Calculated properties

With GGA-PBEsol, we obtain for Co6 Ge6 Hf1 [P6/mmm] (after r2SCAN structural relaxation) a Fermi velocity averaged over the Fermi surface of 3.65 ×10⁵ m/s.
With r²SCAN with semicore states, we obtain for an In atom (bonded to 5 O at 2.06 to 2.30 Å) in amorphous InGaZnO_x (In/Ga/Zn molar ratio 4/2/3) (defect-free, melt-quenched sample 6) (remark: such values missed their lab check, which had only other elements; a learned potential made the glass) a ¹¹⁵In quadrupolar coupling constant C_Q of 453 MHz.
With ωB97M-V//r²SCAN+rVV10, we obtain for the etch step (*O)(*Si)(*SiH)SiH + F2(g) → (*O)(*Si)SiHF + *SiHF (F2 breaking the Si-Si dimer bond; O inserted in one of its back bonds) on silicon (100)-(2×1) with a single hydrogen on each dimer atom (1.18 nm² slab cell) (remark: not checked against measurements) an E(product) − E(separated reactants) of -8.49 eV and an energy change of reaction from isolated reactants to product, best site found of -8.59 eV.
With PBE0-D3(BJ)//ωB97X-D3(BJ), we obtain for the gas-phase dissociative ionization e⁻ + InMe(SH) → InMe + SH⁺ + 2 e⁻ (remark: not checked against measurements) a 0 K thermochemical limit for the reaction of 12.26 eV.
With r²SCAN, we obtain for wurtzite Al0.67Sc0.33N with 4.17% of the anions replaced by As (no applied stress, one SQS realization with cell contents Al32Sc16N46As2) (remark: the same calculation in r2SCAN+rVV10 missed its lab check) an optical dielectric constant normal to the c-axis of 5.19 and an ε_∞ parallel to c of 5.59.
Calculations on the gas-phase reaction Hf(CH3O)(MeCp)2(CH3) + HOSiH2OSiH2OH → Hf(OSiH2OSiH2OH)(CH3O)(MeCp)2 + CH4 (second reactant: a molecular model of a pair of neighbouring silanols; surface modeled: silica) with ωB97M-V//ωB97X-D3(BJ) (remark: not checked against measurements) yield a molar reaction enthalpy Δ_rH at T = 298 K of -213.7 kJ/mol, a Gibbs free energy of reaction at 100 °C and 1 bar of -186.1 kJ/mol, a Gibbs free energy of reaction at 200 °C and 1 bar of -177.7 kJ/mol, a Gibbs free energy of reaction at 300 °C and 1 bar of -169.0 kJ/mol and a Gibbs free energy of reaction at 400 °C and 1 bar of -160.0 kJ/mol.
With RPBE-D3//r²SCAN+rVV10, we obtain for atomic H adsorbed on amorphous HfO2 with 6.7 OH per nm² (coverage 0.84 per nm²) (remark: not checked against measurements; one small patch, and a learned potential made the glass) an adsorption energy (negative if bound) of -0.58 eV and an adsorption energy with respect to 1/2 H2(g) of 1.71 eV.
With TASK, we obtain for an O vacancy with added 2 H near the interface of monoclinic HfO2(001) on amorphous SiO2 (1.5 Å into the monoclinic HfO2 from interface 1) (remark: one site in one model; shallow levels aren't counted; the passivant doesn't stay bonded at the defect; includes a wider rearrangement of the stack; its depth differs with its charge) a lowest-energy charge state with the Fermi level at the valence-band maximum of monoclinic HfO2 of 4 e and a stable charge state at E_F = E_CBM of monoclinic HfO2 of -2 e.
With BEEF-vdW on rescaled rev-vdW-DF2 geometries, we obtain for Ru(0001) with one top-layer Ru atom replaced by O (O displaced from the lattice site after relaxation) (remark: the same calculation in rev-vdW-DF2 missed its lab check on pure metals) a substitution energy ΔE_sub (O reservoir: H2O gas minus H2, Ru reservoir: solid Ru) of 0.98 eV and a ΔE_seg (this site minus the equivalent site at 4.2 Å depth) of -2.88 eV.
Calculations on Ni_Ti in anatase TiO2 [I4_1/amd] (minimum-energy configuration at every charge state) with HSE (remark: not checked against measurements) yield a (−2/−1) CTL above the VBM of 1.60 eV, a ∂(ε(-1/-2) − E_VBM)/∂P of 30 meV/GPa and a pressure coefficient of the depth of the (-1/-2) charge transition level below the conduction band edge of -31 meV/GPa.
Calculations on the step Al(CH3)* + H* ⟶ CH4* + Al* on the mixed Al/Co-terminated CoAl(110) slab with RPBE//rev-vdW-DF2 (remark: a lower path, on which other bonds change too, may exist) yield a barrier height from the separately adsorbed reactants of 2.12 eV.
With r²SCAN-D4/SMD//B3LYP-D4, we obtain for the breaking of the Ge-Si bond in a cluster model of SiGe, Ge(SiH3)(OH)2-SiH3, on reaction with F⁻ in the aqueous phase (with 6 extra water molecules treated explicitly, 1 mol L⁻¹ etchant, direct pathway involving no adduct) (remark: this method missed its lab check) a free energy of the pre-reaction complex with respect to the isolated reactants at 25 °C of -3.5 kJ/mol, a G_rel of the first TS (Ge-F forming, Ge-Si breaking) at 25 °C, referenced to the free reactants of 120.4 kJ/mol, a ΔG(separated reactants → intermediate) at 25 °C, with the bond cleaved and a new substituent on the central atom of 104.8 kJ/mol, a Gibbs free energy change from the isolated reactants to the second transition state (hydrogen transfer) at 25 °C of 96.6 kJ/mol and a product-complex free energy at 25 °C, referenced to the free reactants of 9.5 kJ/mol.